Simulation summary

InAl2N3 [No. 156] was studied in r2SCAN+D3(BJ), where its calculated direct band gap equals 1.387 eV.